First-principles data

At the r2SCAN on rescaled PBEsol geometries level, a free-standing 3.05 nm thick (110) film of Pt [Fm-3m] (22 atomic layers) shows a N(EF) of 2.00 states/(eV atom).
According to PBE0-D3(BJ)//ωB97X-D3(BJ), gaseous WPhCl5 (name: pentachloro(phenyl)tungsten) (remark: not checked against measurements) has a vertical IP of 8.99 eV, an adiabatic IE of 8.53 eV, a vertical electron affinity EA_v of 3.62 eV, an adiabatic electron affinity EA_ad of 3.86 eV and a first VDE of the corresponding monoanion of 4.00 eV.
At the HSE06 on r2SCAN geometries (VASP) level, Si on Ga's site at the extrinsic stacking fault on (111) in GaAs [F-43m] (charge +1, relative to its site in the bulk on the polar fault's lower-energy side) (remark: not checked against measurements; uncertain by about 0.005 eV from the potential step across the fault) shows a relative defect energy ΔE at a cubic (k) site 1.2 Å from the fault mid-plane towards the anion-polar face of -0.014 eV and an E_site at d = 2.0 Å from the fault center (cation-face side, hexagonal layer) of 0.004 eV.
At the LC-ωPBE-D3(BJ)/SMD//B3LYP-D4 level, aqueous-phase H2O2 oxidation of the Si-H bond in SiH2F-H (3 further explicit waters, etchant at 1 mol/L, multistep oxidation) (remark: this method missed its lab check) shows a G(reactant complex) − G(separated reactants) at 25 °C of 24.1 kJ/mol, a relative free energy ΔG of the adduct IM1 at 25 °C (separated reactants taken as zero) of 17.5 kJ/mol, a G(TS2, 2 H transfers) − G(separated reactants) at 25 °C of 44.5 kJ/mol, a ΔG(IM2) relative to isolated reactants (adduct, T = 25 °C) of 37.6 kJ/mol, a Gibbs energy of the third transition state relative to the separated reactants (Si-O forms, H-O forms, Si-H breaks and O-O breaks, 25 °C) of 119.6 kJ/mol and a G_rel of the product complex (25 °C, reference: infinitely separated reactants) of -430.6 kJ/mol.
According to harmonic transition-state theory on RPBE//rev-vdW-DF2, the formation of ring-opened CH2CHCHCHCHCH* from cyclo[CH2CHCHCHCHCH]* on copper (111) has a log10 of the rate constant of the forward reaction in s⁻¹ at 200 °C of -6.3, a log10 of the rate constant of the forward reaction in s⁻¹ at 300 °C of -2.9, a log10 of the rate constant of the forward reaction in s⁻¹ at 400 °C of -0.5 and a decadic logarithm of the backward rate coefficient in s⁻¹ at 300 °C of 3.5.
According to rev-vdW-DF2//r2SCAN+rVV10, tBuOH adsorbed on Si0.5Ge0.5(100)-(2×1), with one H on each dimer atom (coverage 0.82 per nm², intact) (remark: not checked against measurements; one random arrangement of the alloy; at best metastable, as a reacted form is lower in r2SCAN+rVV10) has an E_slab+ads − E_slab − E_ads,free of -0.33 eV.
According to HSE06 on r2SCAN geometries, an In atom (bonded to 6 O; to 5 O without the defect; 3.49 Å from the defect) at an O vacancy (charge 0; the missing O was bonded to 2 Ga and 1 Zn; nearest metals Ga at 1.4 Å, Ga at 1.7 Å, Zn at 2.0 Å, Zn at 3.0 Å and In at 3.2 Å) in amorphous In-Ga-Zn oxide (In:Ga:Zn = 2:1:2) (remark: such values missed their lab check, which had only other elements; a learned potential made the glass) has a ¹¹⁵In nuclear quadrupole coupling constant (C_Q) of -153 MHz.
At the r2SCAN+rVV10 with HSE06 band edges level, the point defect B(As) in cubic indium(III) arsenide [F-43m] (remark: a further charge may be stable; a charge may not be stable; this method missed its lab check) shows a lowest thermodynamically stable charge state of -2 e.
According to DFT-r2SCAN, the point defect Si(Ba) in tetragonal barium titanium oxide (remark: the perfect host is probably unstable at 0 K) has an unpaired-spin count for q = +2 of 0.0, an unpaired-spin count for q = +1 of 1, an unpaired-spin count for q = 0 of 0.0 and a Si local moment for q = +1 (PAW sphere) of 0.29 μB.
At the r2SCAN+rVV10 level, the band of the O-H stretch of OH bonded to two Al (the lower in wavenumber of 2 such; one mode per cell) at the reacting site before the step O-H* + MoCl5 → O-MoCl4* + HCl on hydroxylated α-Al2O3(0001) surface with 15.3 bridging OH groups per nm² (1.4 nm² cell) (remark: not checked against measurements) shows an integrated IR absorption intensity per cell, polarised along the surface normal of 7.2 km/mol.
According to r2SCAN+rVV10, a-Al2O3/a-InGaZnO4 interface with a nearby oxygen vacancy (6.4 Å into the amorphous InGaZnO4 from interface 1, total charge 0, reaction: the O vacancy + H2 → 2 H on its cations) (remark: one path at one site in one model; an end point may not be fully relaxed; more than one step, with one saddle converged; the path dips below its end; not checked against measurements) has a back-reaction barrier, Eb,rev of 0.86 eV.
At the r2SCAN-D4/SMD//B3LYP-D4 with 12 explicit outer waters level, the formation of [Ga(C7H3NO4)(H2O)3]⁺ from [Ga(H2O)6]³⁺ and C7H3NO4²⁻ in aqueous solution with release of 3 H2O (ligand, in any protonation state: dipicolinate) (remark: the same calculation in ωB97M-V/SMD missed its lab check; the method's mean absolute error on like measurements is 1.9 log units; a structure keeps a stray imaginary mode) shows a common logarithm of the equilibrium binding constant at 25 °C of 14.7.
At the DFT-r2SCAN level, Sc-site Ti at the [001] symmetric tilt Σ5 (310) boundary in the L1₂ intermetallic Al3Sc (substituting on the most open Sc site, one solute atom per 1.06 nm²) (remark: not checked against measurements) shows a solute binding energy relative to a substitutional site in bulk Al3Sc, negative if bound of 0.50 eV.
At the r2SCAN+rVV10 level, the band of the bend of OH bonded to two Hf (the lower in wavenumber of 2 such; 2 modes per cell) at the reacting site before the step O-H* + HfBr4 → O-HfBr3* + HBr on hydroxylated monoclinic HfO2(-111) slab carrying 2.3 bridging and 2.3 terminal OH groups per square nanometer (1.3 nm² cell) (remark: such values missed their lab check in r2SCAN+rVV10) shows a mean harmonic wavenumber weighted by IR intensity of 936 1/cm and a harmonic wavenumber with deuterium substituted for hydrogen of 682 1/cm.
According to B2GP-PLYP-D3(BJ)//ωB97X-D3(BJ), the reaction Ta(NH2)(g) + e⁻ → Ta(g) + NH2⁺(g) + 2e⁻ (remark: not checked against measurements; spin-contaminated; an atom's spin-orbit lowering may be too small) has a thermochemical threshold at 0 K of 14.98 eV.
At the LAK on r2SCAN geometries level, a Zn atom (bonded to 4 O; 3.00 Å from the defect) at an O vacancy (charge 0; the missing O was bonded to 3 In; nearest metals In at 1.8 Å, In at 1.9 Å, In at 2.7 Å, Zn at 3.0 Å and Zn at 3.3 Å) in In-Zn-O in the amorphous phase (In:Zn at. ratio 1:1) (remark: such values missed their lab check; a learned potential made the glass) shows an electric quadrupole interaction constant C_Q(⁶⁷Zn) of 24.4 MHz.